Crystal	Space group	System	Theory	Remark	Result
SiOCH model surface of methylated a-SiO2 (2.8 Si-CH3/nm², 1.4 OH/nm²)	-	inhibitor layer of ethanol (bound by EtOH → C2H5O* + H*, opening a bond of the surface), lateral cell area 1.45 nm², 0.7 molecules per square nanometre	r2SCAN+rVV10	one patch of a glass that a learned potential made; sensitive to the site; the slab may have a lower form; this layer may not form	fraction of the surface covered by the molecules' van der Waals spheres 0.15; diameter of the widest opening 10.2 Å; mean height of the molecules' top atoms above the surface 1.9 Å
polar orthorhombic (Pca21) Hf0.5Zr0.5O2 with La on 6.25% of the cation sites and compensating vacancies on 1.56% of the O sites	-	(001) film at +1% biaxial strain, one quasi-random Hf15Zr15La2O63 cell	r2SCAN+rVV10	-	volume per cation site 34.64 Å³; mean polar displacement of the anions from their fluorite sites 0.267 Å; mean in-plane stress (positive if tensile) 4.1 GPa
an isolated pair of neutral Zr and In atoms	-	lowest electronic state found, spin-unrestricted	scalar-relativistic CCSD(T)	less sure, as one determinant describes the pair poorly; unlike r2SCAN's	net number of unpaired spins (2.6 Å apart) 3
amorphous oxide with a metal composition of In:Ga:Zn = 2:1:1	-	O atom (bonded to 2 In and 1 Ga; 3.26 Å from the defect) at an O vacancy holding one H (charge +1; as H on metal; the missing O was bonded to 3 In and 1 Zn; nearest metals Zn at 1.9 Å, In at 2.1 Å, In at 2.5 Å, In at 2.6 Å and Zn at 3.5 Å)	LAK on r2SCAN geometries	such values missed their lab check; a learned potential made the glass	quadrupole coupling C_Q of ¹⁷O 4.54 MHz
solid phase of Fe(PH3)(CO)4	-	molecular crystal, space group Cc, 2 formula units per primitive cell	r2SCAN-D4//rev-vdW-DF2	the same calculation in rev-vdW-DF2 missed its lab check on differences between like compounds	static sublimation energy (no vibrations) 80.5 kJ/mol; sublimation enthalpy at 298 K 74.3 kJ/mol; D4 dispersion part of the static sublimation energy 42.1 kJ/mol
bare a-InGaZnO4	-	C atom (bonded to H, 2 C and Zr; one of 5 alike) of intact adsorbed ZrCp(NMe2)3, coverage = 0.86/nm2	PBEsol ΔSCF on r2SCAN+rVV10 geometries	its lab check passed, but had no case like this; one small patch, and a learned potential made the glass; at best metastable, as a reacted form is lower	core-level C 1s binding energy (from the vacuum level of the adsorbate-free surface, calibrated to one measured line) 290.73 eV
ZrO2 in the tetragonal P42/nmc structure with La replacing 12.5% of the cations, charge-balanced by vacancies on 3.12% of the O sites	-	zero stress, one Zr28La4O62 special quasirandom structure (SQS)	r2SCAN+rVV10	not checked against measurements	Hill bulk modulus 190 GPa; Hill shear modulus 62 GPa
Al(NMe2)3 adsorbed on hydroxylated anatase TiO2(001), with 4.7 terminal OH per nm²	-	coverage 0.78 per nm², reacted: AlC6H20N3 (with H2 from the surface, on O)	ωB97M-V//r2SCAN+rVV10	not checked against measurements; the real surface's reconstruction is left out; counts from the monomer, though the vapour can be largely dimers; other products may be lower	reactive adsorption energy from the gas (negative if exothermic) -3.48 eV
gaseous MoH(CO)4⁻	-	singlet, anion of: tetracarbonylhydridomolybdenum	ωB97X-D3(BJ)	-	largest C-Mo-H angle 137 degrees
CaTl3	No. 221	relaxed using the r2SCAN functional	HSE06 + Boltzmann transport with a constant mean free path	not checked against measurements	transverse orbital magnetoresistance Δρ/ρ (averaged over three axes, with field times mean free path at 100 T nm) 2.3 %; transverse orbital magnetoresistance Δρ/ρ (averaged over three axes, with field times mean free path at 1000 T nm) 51 %; longitudinal orbital magnetoresistance Δρ/ρ (averaged over three axes, with field times mean free path at 100 T nm) 1.1 %; longitudinal orbital magnetoresistance Δρ/ρ (averaged over three axes, with field times mean free path at 1000 T nm) 17 %
ZrO⁻ formation by gas-phase elimination of atomic F from ZrOF⁻	-	-	ωB97M-V//ωB97X-D3(BJ)	not checked against measurements	dissociation energy at 0 K 6.64 eV
tetragonal (P42/nmc) HfO2 with Y on 6.25% of the cation sites and Nb on 6.25% of the cation sites	-	clamped to the polar phase's (001) plane at 0% biaxial strain, in its own lowest orientation, one quasi-random Hf28Y2Nb2O64 cell	r2SCAN+rVV10	not checked against measurements; the tetragonal cell is distorted, and is tetragonal only on average	mean optical permittivity 4.77
Cl-capped silicon (100)-(2×1) surface, one Cl on each atom of the dimers	-	reaction GeH4 → GeH3* + H* (opening one of the surface's Si-Si bonds), in-plane cell area 1.18 nm²	HSE06-D3(BJ)//r2SCAN+rVV10	r2SCAN+rVV10 missed its lab check on barriers; an approximate top, which may be no true saddle	activation barrier (from the adsorbed state) 2.09 eV; transition-state energy (relative to the separated reactants) 1.90 eV
the reaction RhF6* + AlH2* → RhF5* + AlH2F* on Al/Rh-terminated RhAl(110)	-	-	r2SCAN+rVV10//rev-vdW-DF2	this method puts whole depositions too far uphill	reaction energy (each species adsorbed separately) -4.84 eV
amorphous In-Zn oxide (In:Zn = 1:3)	-	O atom (bonded to 2 In and 2 Zn; 3.99 Å from the defect) at interstitial H (charge +1; as a hydroxyl; nearest metals Zn at 2.3 Å, In at 2.5 Å, Zn at 2.7 Å, Zn at 2.7 Å and Zn at 2.8 Å)	HSE06 on r2SCAN geometries	such values missed their lab check; a learned potential made the glass; includes a lasting rearrangement of the glass	quadrupole coupling C_Q of ¹⁷O 3.53 MHz
a-Si3N4 with an areal density of 4.3 per nm² for NH2 and 4.3 per nm² for NH	-	reaction N-H* + HfCpCl3 → N-Hf(C5H5)Cl2* + HCl (HfCpCl3 = trichloro(cyclopentadienyl)hafnium), in-plane cell area 1.16 nm²	r2SCAN+rVV10	its edge-sharing tetrahedra may be unusually reactive; one patch of a glass that a learned potential made; the slab has a lower form	length of the new Hf-N bond in the product 2.05 Å